First-principles data

r²SCAN+rVV10 gives (CH$_{6}$N$_{3}$)(BF$_{4}$) [R3m] an averaged C self-IFC of 1002 N/m, an averaged H self-IFC of 276 N/m, an averaged B self-IFC of 596 N/m, an averaged N self-IFC of 905 N/m and an averaged F self-IFC of 220 N/m.
r²SCAN+U predicts that ordered Mg$_{0.5}$Zn$_{0.5}$MnO$_{3}$ [R3] has an averaged Mg self-IFC of 164 N/m, an averaged Zn self-IFC of 148 N/m, an averaged Mn self-IFC of 474 N/m and an averaged O self-IFC of 238 N/m.
r2SCAN meta-GGA predicts that V2O2(CN2) [P-3m1] has an averaged V self-IFC of 294 N/m, an averaged C self-IFC of 869 N/m, an averaged O self-IFC of 273 N/m and an averaged N self-IFC of 492 N/m.
r2SCAN meta-GGA gives Tb2S3 [Pnma] an averaged Tb self-IFC of 133 N/m and an averaged S self-IFC of 114 N/m.